DFT results

Formula	System	Functional	Remark	Result
a-InGaZnO (In:Ga:Zn = 1:3:2)	O atom (of those within 4 Å) whose 1s level changes most at an O vacancy (charge +2)	DFT-r2SCAN	such values missed their lab check; a learned potential made the glass; some sites include a lasting rearrangement of the glass	mean magnitude of the ¹⁷O quadrupolar coupling constant C_Q over the 5 sites coordinated by 1 In and 2 Ga 5.86 MHz; average of abs(C_Q) for oxygen-17 over the 6 sites where it is bound to 1 In, 2 Ga and 1 Zn 2.67 MHz; average of abs(C_Q) for oxygen-17 over the 3 sites where it is bound to 1 In, 1 Ga and 1 Zn 5.50 MHz; average of abs(C_Q) for oxygen-17 over the 3 sites where it is bound to 1 In, 1 Ga and 2 Zn 3.07 MHz
a-GaZnO (Ga:Zn = 1:5)	O atom (of those within 4 Å) whose 1s level changes most at an O vacancy holding one H (charge -1; with two electrons trapped on metals)	LAK on r²SCAN geometries	such values missed their lab check; a learned potential made the glass; some sites may ionize in a larger cell; some sites aren't minima in HSE06; most sites are probably less stable than at charge +1	mean magnitude of the nuclear quadrupole coupling constant C_Q of ¹⁷O over the 7 sites bonded to 4 Zn 1.91 MHz
non-crystalline Ga$_2$O$_3$	O atom (of those within 4 Å) whose 1s level changes most at an O vacancy (charge 0)	HSE06 on r²SCAN geometries	such values missed their lab check; a learned potential made the glass; some sites include a lasting rearrangement of the glass	mean magnitude of the ¹⁷O quadrupolar coupling constant C_Q over 33 sites 5.54 MHz; ¹⁷O NMR quadrupolar coupling magnitude abs(C_Q), lowest of 33 sites 2.67 MHz; largest absolute ¹⁷O NQCC (C_Q) of 33 oxygen sites 7.45 MHz; 1σ scatter of absolute ¹⁷O C_Q values over 33 sites 1.07 MHz; mean magnitude of the nuclear quadrupole coupling constant C_Q of ¹⁷O over the 28 sites bonded to 3 Ga 5.75 MHz
a-InGaZnO (In:Ga:Zn = 1:4:1)	O atom (of those within 4 Å) whose 1s level changes most at an O vacancy (charge +2)	DFT-r2SCAN	such values missed their lab check; a learned potential made the glass; most sites include a lasting rearrangement of the glass	mean magnitude of the ¹⁷O quadrupolar coupling constant C_Q over 34 sites 4.80 MHz; ¹⁷O NMR quadrupolar coupling magnitude abs(C_Q), lowest of 34 sites 2.10 MHz; largest absolute ¹⁷O NQCC (C_Q) of 34 oxygen sites 7.49 MHz; 1σ scatter of absolute ¹⁷O C_Q values over 34 sites 1.33 MHz; mean magnitude of the ¹⁷O quadrupolar coupling constant C_Q over the 4 sites coordinated by 2 Ga and 1 Zn 5.46 MHz; mean magnitude of the nuclear quadrupole coupling constant C_Q of ¹⁷O over the 11 sites bonded to 3 Ga 5.49 MHz
amorphous In-Ga-Zn oxide (In:Ga:Zn = 1:3:6)	O atom (of those within 4 Å) whose 1s level changes most at an O vacancy holding one H (charge -1; with two electrons trapped on metals)	HSE06 on r²SCAN geometries	such values missed their lab check; a learned potential made the glass; some sites may ionize in a larger cell; some sites aren't minima in HSE06; some sites include a lasting rearrangement of the glass; most sites are probably less stable than at charge +1	mean magnitude of the ¹⁷O quadrupolar coupling constant C_Q over 31 sites 3.57 MHz; ¹⁷O NMR quadrupolar coupling magnitude abs(C_Q), lowest of 31 sites 1.10 MHz; largest absolute ¹⁷O NQCC (C_Q) of 31 oxygen sites 5.94 MHz; 1σ scatter of absolute ¹⁷O C_Q values over 31 sites 1.50 MHz; mean magnitude of the ¹⁷O quadrupolar coupling constant C_Q over the 4 sites coordinated by 2 Ga and 1 Zn 4.73 MHz; mean magnitude of the ¹⁷O quadrupolar coupling constant C_Q over the 6 sites coordinated by 1 Ga and 2 Zn 4.90 MHz
amorphous InGaZnO4 of low density (5.24 g/cm³)	O atom (of those within 4 Å) whose 1s level changes most at an O vacancy holding one H (charge -1; with two electrons trapped on metals)	LAK on r²SCAN geometries	such values missed their lab check; a learned potential made the glass; some sites may ionize in a larger cell; some sites include a lasting rearrangement of the glass; most sites are probably less stable than at charge +1	mean magnitude of the ¹⁷O quadrupolar coupling constant C_Q over 30 sites 3.55 MHz; ¹⁷O NMR quadrupolar coupling magnitude abs(C_Q), lowest of 30 sites 1.43 MHz; largest absolute ¹⁷O NQCC (C_Q) of 30 oxygen sites 5.63 MHz; 1σ scatter of absolute ¹⁷O C_Q values over 30 sites 1.16 MHz; mean magnitude of the ¹⁷O quadrupolar coupling constant C_Q over the 3 sites coordinated by 1 Ga and 2 Zn 4.38 MHz
a-InZnO (In:Zn = 5:1)	O atom (of those within 4 Å) whose 1s level changes most at an O vacancy (charge +2)	DFT-r2SCAN	such values missed their lab check; a learned potential made the glass; some sites aren't minima in HSE06; some sites include a lasting rearrangement of the glass	mean magnitude of the ¹⁷O quadrupolar coupling constant C_Q over 34 sites 3.20 MHz; ¹⁷O NMR quadrupolar coupling magnitude abs(C_Q), lowest of 34 sites 1.29 MHz; largest absolute ¹⁷O NQCC (C_Q) of 34 oxygen sites 6.65 MHz; 1σ scatter of absolute ¹⁷O C_Q values over 34 sites 1.34 MHz; mean magnitude of the ¹⁷O quadrupolar coupling constant C_Q over the 4 sites coordinated by 2 In and 1 Zn 3.54 MHz; mean magnitude of the nuclear quadrupole coupling constant C_Q of ¹⁷O over the 7 sites bonded to 3 In 4.88 MHz
a-InZnO (In:Zn = 1:5)	hydroxyl's O at an O vacancy holding two H (charge +2)	DFT-r2SCAN	such values missed their lab check; a learned potential made the glass; some sites include a lasting rearrangement of the glass	mean magnitude of the ¹⁷O quadrupolar coupling constant C_Q over 6 sites 4.97 MHz; ¹⁷O NMR quadrupolar coupling magnitude abs(C_Q), lowest of 6 sites 3.39 MHz; largest absolute ¹⁷O NQCC (C_Q) of 6 oxygen sites 7.09 MHz; 1σ scatter of absolute ¹⁷O C_Q values over 6 sites 1.22 MHz
a-InGaO (In:Ga = 1:2)	O atom (of those within 4 Å) whose 1s level changes most at interstitial H (charge -1)	LAK on r²SCAN geometries	such values missed their lab check; a learned potential made the glass; some sites include a lasting rearrangement of the glass; most sites probably have a lower form	mean magnitude of the ¹⁷O quadrupolar coupling constant C_Q over the 4 sites coordinated by 2 In and 2 Ga 2.46 MHz; mean magnitude of the ¹⁷O quadrupolar coupling constant C_Q over the 13 sites coordinated by 1 In and 2 Ga 4.63 MHz
a-InGaZnO (In:Ga:Zn = 3:2:1)	hydroxyl's O at interstitial H (charge -1; with two electrons trapped on metals)	LAK on r²SCAN geometries	such values missed their lab check; a learned potential made the glass; most sites may ionize in a larger cell; some sites aren't minima in HSE06; some sites include a lasting rearrangement of the glass; most sites are probably less stable than at charge +1	mean magnitude of the ¹⁷O quadrupolar coupling constant C_Q over 32 sites 5.72 MHz; ¹⁷O NMR quadrupolar coupling magnitude abs(C_Q), lowest of 32 sites 3.68 MHz; largest absolute ¹⁷O NQCC (C_Q) of 32 oxygen sites 7.46 MHz; 1σ scatter of absolute ¹⁷O C_Q values over 32 sites 1.01 MHz; mean magnitude of the ¹⁷O quadrupolar coupling constant C_Q over the 9 sites coordinated by 2 In and 1 Ga 5.56 MHz; mean magnitude of the ¹⁷O quadrupolar coupling constant C_Q over the 3 sites coordinated by 2 In and 1 Zn 6.04 MHz
a-InGaZnO (In:Ga:Zn = 2:1:1)	hydroxyl's O at interstitial H (charge -1; with two electrons trapped on metals)	DFT-r2SCAN	such values missed their lab check; a learned potential made the glass; most sites may ionize in a larger cell; some sites aren't minima in HSE06; most sites include a lasting rearrangement of the glass; most sites are probably less stable than at charge +1	mean magnitude of the ¹⁷O quadrupolar coupling constant C_Q over 33 sites 5.33 MHz; ¹⁷O NMR quadrupolar coupling magnitude abs(C_Q), lowest of 33 sites 2.08 MHz; largest absolute ¹⁷O NQCC (C_Q) of 33 oxygen sites 7.01 MHz; 1σ scatter of absolute ¹⁷O C_Q values over 33 sites 1.04 MHz; mean magnitude of the ¹⁷O quadrupolar coupling constant C_Q over the 6 sites coordinated by 2 In and 1 Zn 5.56 MHz
a-GaZnO (Ga:Zn = 2:1)	O atom (of those within 4 Å) whose 1s level changes most at an O vacancy holding two H (charge 0)	DFT-r2SCAN	such values missed their lab check; a learned potential made the glass	mean magnitude of the ¹⁷O quadrupolar coupling constant C_Q over 8 sites 3.91 MHz; ¹⁷O NMR quadrupolar coupling magnitude abs(C_Q), lowest of 8 sites 2.17 MHz; largest absolute ¹⁷O NQCC (C_Q) of 8 oxygen sites 6.18 MHz; 1σ scatter of absolute ¹⁷O C_Q values over 8 sites 1.55 MHz
amorphous In-Ga-Zn oxide (In:Ga:Zn = 5:1:3)	hydroxyl's O at an O vacancy holding two H (charge +2)	LAK on r²SCAN geometries	such values missed their lab check; a learned potential made the glass; some sites include a lasting rearrangement of the glass	mean magnitude of the ¹⁷O quadrupolar coupling constant C_Q over 6 sites 4.99 MHz; ¹⁷O NMR quadrupolar coupling magnitude abs(C_Q), lowest of 6 sites 3.53 MHz; largest absolute ¹⁷O NQCC (C_Q) of 6 oxygen sites 6.24 MHz; 1σ scatter of absolute ¹⁷O C_Q values over 6 sites 0.91 MHz; mean magnitude of the nuclear quadrupole coupling constant C_Q of ¹⁷O over the 3 sites bonded to 3 In 4.85 MHz; mean magnitude of the ¹⁷O quadrupolar coupling constant C_Q over the 3 sites coordinated by 1 In and 2 Zn 5.13 MHz
amorphous In-Ga-Zn oxide (In:Ga:Zn = 5:1:6)	O atom (of those within 4 Å) whose 1s level changes most at an O vacancy (charge +2)	DFT-r2SCAN	such values missed their lab check; a learned potential made the glass; some sites aren't minima in HSE06; some sites include a lasting rearrangement of the glass	mean magnitude of the ¹⁷O quadrupolar coupling constant C_Q over 28 sites 3.25 MHz; ¹⁷O NMR quadrupolar coupling magnitude abs(C_Q), lowest of 28 sites 0.96 MHz; largest absolute ¹⁷O NQCC (C_Q) of 28 oxygen sites 5.88 MHz; 1σ scatter of absolute ¹⁷O C_Q values over 28 sites 1.38 MHz; mean magnitude of the ¹⁷O quadrupolar coupling constant C_Q over the 3 sites coordinated by 2 In and 1 Zn 4.45 MHz; mean magnitude of the nuclear quadrupole coupling constant C_Q of ¹⁷O over the 3 sites bonded to 4 In 2.57 MHz
amorphous In-Ga oxide (In:Ga = 1:5)	O atom (of those within 4 Å) whose 1s level changes most at an O vacancy holding two H (charge 0)	HSE06 on r²SCAN geometries	such values missed their lab check; a learned potential made the glass; some sites include a lasting rearrangement of the glass	mean magnitude of the ¹⁷O quadrupolar coupling constant C_Q over 8 sites 3.99 MHz; ¹⁷O NMR quadrupolar coupling magnitude abs(C_Q), lowest of 8 sites 1.81 MHz; largest absolute ¹⁷O NQCC (C_Q) of 8 oxygen sites 5.68 MHz; 1σ scatter of absolute ¹⁷O C_Q values over 8 sites 1.57 MHz
a-InGaZnO (In:Ga:Zn = 4:1:1)	O atom (of those within 4 Å) whose 1s level changes most at interstitial H (charge -1)	HSE06 on r²SCAN geometries	such values missed their lab check; a learned potential made the glass; some sites aren't minima in HSE06; some sites include a lasting rearrangement of the glass; most sites probably have a lower form	mean magnitude of the ¹⁷O quadrupolar coupling constant C_Q over 28 sites 3.90 MHz; ¹⁷O NMR quadrupolar coupling magnitude abs(C_Q), lowest of 28 sites 1.55 MHz; largest absolute ¹⁷O NQCC (C_Q) of 28 oxygen sites 6.70 MHz; 1σ scatter of absolute ¹⁷O C_Q values over 28 sites 1.61 MHz; mean magnitude of the ¹⁷O quadrupolar coupling constant C_Q over the 3 sites coordinated by 2 In and 1 Ga 5.13 MHz; average of abs(C_Q) for oxygen-17 over the 3 sites where it is bound to 2 In, 1 Ga and 1 Zn 2.87 MHz
a-InGaZnO (In:Ga:Zn = 1:2:1)	O atom (of those within 4 Å) whose 1s level changes most at an O vacancy (charge 0)	DFT-r2SCAN	such values missed their lab check; a learned potential made the glass; some sites include a lasting rearrangement of the glass	mean magnitude of the ¹⁷O quadrupolar coupling constant C_Q over the 4 sites coordinated by 1 In and 2 Ga 5.52 MHz; average of abs(C_Q) for oxygen-17 over the 9 sites where it is bound to 1 In, 1 Ga and 1 Zn 5.12 MHz; average of abs(C_Q) for oxygen-17 over the 3 sites where it is bound to 1 In, 1 Ga and 2 Zn 2.37 MHz
a-InGaZnO (In:Ga:Zn = 10:1:1)	O atom (of those within 4 Å) whose 1s level changes most at an O vacancy holding one H (charge -1; with two electrons trapped on metals)	HSE06 on r²SCAN geometries	such values missed their lab check; a learned potential made the glass; most sites may ionize in a larger cell; some sites aren't minima in HSE06; some sites include a lasting rearrangement of the glass; most sites are probably less stable than at charge +1	mean magnitude of the ¹⁷O quadrupolar coupling constant C_Q over 23 sites 3.80 MHz; ¹⁷O NMR quadrupolar coupling magnitude abs(C_Q), lowest of 23 sites 0.73 MHz; largest absolute ¹⁷O NQCC (C_Q) of 23 oxygen sites 6.49 MHz; 1σ scatter of absolute ¹⁷O C_Q values over 23 sites 1.66 MHz; mean magnitude of the ¹⁷O quadrupolar coupling constant C_Q over the 4 sites coordinated by 2 In and 1 Ga 5.24 MHz; mean magnitude of the ¹⁷O quadrupolar coupling constant C_Q over the 4 sites coordinated by 2 In and 1 Zn 4.61 MHz
a-InGaZnO (In:Ga:Zn = 2:3:1)	O atom (of those within 4 Å) whose 1s level changes most at an O vacancy holding one H (charge -1; with two electrons trapped on metals)	HSE06 on r²SCAN geometries	such values missed their lab check; a learned potential made the glass; some sites may ionize in a larger cell; some sites aren't minima in HSE06; some sites include a lasting rearrangement of the glass; most sites are probably less stable than at charge +1	average of abs(C_Q) for oxygen-17 over the 6 sites where it is bound to 2 In, 1 Ga and 1 Zn 2.75 MHz; mean magnitude of the ¹⁷O quadrupolar coupling constant C_Q over the 3 sites coordinated by 1 In and 2 Ga 5.75 MHz; average of abs(C_Q) for oxygen-17 over the 3 sites where it is bound to 1 In, 1 Ga and 1 Zn 4.15 MHz